Computed values

At the ωB97M-V/SMD//B3LYP-D4 level, the aqueous cleavage of the Hf-O bond of Hf(OH)3-OZr(OH)3 (a cluster model of doped or mixed HfO2) by HF (3 further explicit waters, etchant at 1 mol/L, a path on which the metal first binds the new group) (remark: this method missed its lab check; includes the metal's uptake of water; the metal may hold too few waters; forms with a further bridge, which can be much lower, were left out) shows a reactant complex (RC) electronic energy relative to infinitely separated reactants of -140.3 kJ/mol, an electronic energy of transition state 1 (hafnium–fluorine bond formation) referenced to the infinitely separated reactants of -129.4 kJ/mol, a ΔE_elec (separated reactants → INT, bond intact, new metal-bound group other than H2O) of -207.6 kJ/mol, an electronic energy of the second saddle point (Hf-O breaking) relative to the separated-reactant asymptote of -133.9 kJ/mol and an electronic energy ΔE of the product complex referenced to the free reactants of -160.2 kJ/mol.
According to ωB97M-V/SMD//B3LYP-D4, the aqueous cleavage of the Ge-H bond of Ge(SiH3)2F-H (a cluster model of SiGe) by F⁻ (3 further explicit waters, etchant at 1 mol/L, associative path) (remark: this method missed its lab check) has a reactant complex (RC) electronic energy relative to infinitely separated reactants of -37.2 kJ/mol, an electronic energy of the first saddle point (Ge–O bond making with 2 H transfers) relative to the separated-reactant asymptote of 6.8 kJ/mol, a relative electronic energy of the adduct intermediate (separated reactants set to zero) of -20.0 kJ/mol, an electronic energy of the second transition state relative to the separated reactants (Ge-F forms, Ge-H breaks and 2 H transfers) of 100.4 kJ/mol and an electronic energy ΔE of the product complex referenced to the free reactants of -46.8 kJ/mol.
At the ωB97M-V/SMD//B3LYP-D4 level, the aqueous cleavage of the Si-Si bond of SiH2(OH)-Si(SiH3)(GeH3)2 (a cluster model of SiGe) by HF2⁻ (3 further explicit waters, etchant at 1 mol/L, associative path) (remark: this method missed its lab check) shows a reactant complex (RC) electronic energy relative to infinitely separated reactants of -41.1 kJ/mol, an electronic energy of the first saddle point (Si–F bond making with 2 H transfers) relative to the separated-reactant asymptote of -9.7 kJ/mol, an electronic energy of the first intermediate (adduct) relative to the separated reactants of -42.5 kJ/mol, a ΔE_el(TS2, Si–Si cleavage) vs. separated reactants of -30.9 kJ/mol, a ΔE_el(separated reactants → IM2, bond broken and new group on the central atom) of -46.7 kJ/mol and an electronic energy of the third transition state (hydrogen transfer) with respect to the separated reactants of -16.5 kJ/mol.
According to ωB97M-V/SMD//B3LYP-D4, wet-chemical Si-Ge bond oxidation in SiGe (Si(GeH3)(OH)2-GeH3 cluster) by aqueous H2O2 containing NH3 (3 further explicit waters, etchant at 1 mol/L, its parts already together, multistep oxidation) (remark: this method missed its lab check) has a reactant complex (RC) electronic energy relative to infinitely separated reactants of -50.9 kJ/mol, an E_elec rel. to isolated reactants (TS1, Si-O formation/H transfer) of -18.1 kJ/mol, a relative electronic energy of the adduct intermediate (separated reactants set to zero) of -50.0 kJ/mol, an electronic energy of the second transition state relative to the separated reactants (Ge-O forms, Si-Ge breaks, O-O breaks and H transfer) of -28.5 kJ/mol and an electronic energy ΔE of the product complex referenced to the free reactants of -519.9 kJ/mol.
According to ωB97M-V/SMD//B3LYP-D4, Si–Cl bond scission by OH⁻(aq) in the SiH2(SiH3)–Cl cluster representing a halogen-etched Si surface (3 further explicit waters, etchant at 1 mol/L, direct path with no adduct) (remark: this method missed its lab check) has a reactant complex (RC) electronic energy relative to infinitely separated reactants of -21.0 kJ/mol and an electronic energy ΔE of the product complex referenced to the free reactants of -156.0 kJ/mol.
At the ωB97M-V/SMD//B3LYP-D4 level, breaking of the Ga–O bond in the Ga2O3 model compound Ga(OH)2(H2O)-OGa(OH)2(H2O) by ethanoic acid under aqueous conditions (3 further explicit waters, etchant at 1 mol/L, a path on which the metal first binds the new group) (remark: this method missed its lab check; includes the metal's uptake of water; the metal may hold too few waters; forms with a further bridge, which can be much lower, were left out) shows a reactant complex (RC) electronic energy relative to infinitely separated reactants of -86.4 kJ/mol, an E_elec rel. to isolated reactants (TS1, Ga-O formation/H transfer) of -75.2 kJ/mol, a ΔE_elec (separated reactants → INT, bond intact, new metal-bound group other than H2O) of -111.7 kJ/mol, an electronic energy of the second saddle point (Ga-O breaking) relative to the separated-reactant asymptote of -53.8 kJ/mol and an electronic energy ΔE of the product complex referenced to the free reactants of -79.4 kJ/mol.
At the ωB97M-V/SMD//B3LYP-D4 level, F⁻-induced Si–O scission of SiF3-OSi(NH2)3 (SiON cluster model) in water (3 further explicit waters, etchant at 1 mol/L, associative path) (remark: this method missed its lab check) shows a reactant complex (RC) electronic energy relative to infinitely separated reactants of -37.4 kJ/mol, an electronic energy of the first intermediate (adduct) relative to the separated reactants of -104.8 kJ/mol, an electronic energy change from the separated reactants to the second transition state, in which a new Si–O bond is formed of -84.9 kJ/mol, an electronic energy of the second intermediate (adduct) relative to the isolated reactants of -107.4 kJ/mol, an electronic energy of the third transition state (hydrogen transfer) with respect to the separated reactants of -96.0 kJ/mol and a third-intermediate (adduct) electronic energy relative to the reactants at infinite separation of -121.9 kJ/mol.
At the ωB97M-V/SMD//B3LYP-D4 level, HF2⁻ attack on a Si(OSiH3)2(OH)-OSiH3 cluster representing SiO2 with Si–O bond rupture in aqueous medium (3 further explicit waters, etchant at 1 mol/L, associative path) (remark: this method missed its lab check) shows a reactant complex (RC) electronic energy relative to infinitely separated reactants of -47.5 kJ/mol, an electronic energy of the first saddle point (Si–F bond making with 2 H transfers) relative to the separated-reactant asymptote of -29.0 kJ/mol, an electronic energy of the first intermediate (adduct) relative to the separated reactants of -48.0 kJ/mol, an electronic energy of the second transition state (hydrogen transfer) with respect to the isolated reactants of -39.5 kJ/mol, an electronic energy of the second intermediate (adduct) relative to the isolated reactants of -41.3 kJ/mol and an electronic energy of the silicon–oxygen bond cleavage transition state (TS3) referenced to the infinitely separated reactants of -34.8 kJ/mol.
According to ωB97M-V/SMD//B3LYP-D4, Si-N bond breaking by H2O in the water-solvated Si(OH)3-NHCH3 cluster model of SiCN (3 further explicit waters, in pure water, associative path) (remark: this method missed its lab check) has a reactant complex (RC) electronic energy relative to infinitely separated reactants of -48.4 kJ/mol, an E_elec rel. to isolated reactants (TS1, Si-O formation/H transfer) of -9.1 kJ/mol, an electronic energy of the first intermediate (adduct) relative to the separated reactants of -14.7 kJ/mol, an electronic energy of TS2 (2 H transfers) relative to the separated reactants of -10.3 kJ/mol, an electronic energy of the second intermediate (adduct) relative to the isolated reactants of -82.2 kJ/mol and an electronic energy of the silicon–nitrogen bond cleavage transition state (TS3) referenced to the infinitely separated reactants of -57.4 kJ/mol.
At the ωB97M-V/SMD//B3LYP-D4 level, the aqueous cleavage of the Ge-O bond of GeF3-OSiH3 (a cluster model of SiGe's oxide) by HF (3 further explicit waters, etchant at 1 mol/L, associative path) (remark: this method missed its lab check) shows a reactant complex (RC) electronic energy relative to infinitely separated reactants of -19.4 kJ/mol, an electronic energy of the first intermediate (adduct) relative to the separated reactants of -72.0 kJ/mol, an electronic energy of the second transition state relative to the separated reactants (Ge-F forms and H transfer) of -64.5 kJ/mol, an electronic energy of the second intermediate (adduct) relative to the isolated reactants of -116.7 kJ/mol, an electronic energy of the third transition state (hydrogen transfer) with respect to the separated reactants of -116.7 kJ/mol and a third-intermediate (adduct) electronic energy relative to the reactants at infinite separation of -120.7 kJ/mol.
According to ωB97M-V/SMD//B3LYP-D4, the Si–N bond-breaking reaction between H2PO4⁻ and a cluster mimicking silicon nitride (Si(NH2)2F-NHSiH3) under aqueous conditions (3 further explicit waters, etchant at 1 mol/L, associative path) (remark: this method missed its lab check) has a reactant complex (RC) electronic energy relative to infinitely separated reactants of -43.6 kJ/mol, an E_elec rel. to isolated reactants (TS1, Si-O formation/H transfer) of -41.1 kJ/mol, an electronic energy of the first intermediate (adduct) relative to the separated reactants of -106.3 kJ/mol, an electronic energy of the second transition state (hydrogen transfer) with respect to the isolated reactants of -63.9 kJ/mol and an electronic energy of the second intermediate (adduct) relative to the isolated reactants of -89.4 kJ/mol.
At the ωB97M-V/SMD//B3LYP-D4 level, Ge–H bond oxidation in GeH(GeH3)(OH)-H (Ge cluster model) by aqueous HO2⁻ (3 further explicit waters, etchant at 1 mol/L, multistep oxidation) (remark: this method missed its lab check) shows a reactant complex (RC) electronic energy relative to infinitely separated reactants of -40.0 kJ/mol, a relative electronic energy of the adduct intermediate (separated reactants set to zero) of -42.0 kJ/mol and an electronic energy ΔE of the product complex referenced to the free reactants of -420.9 kJ/mol.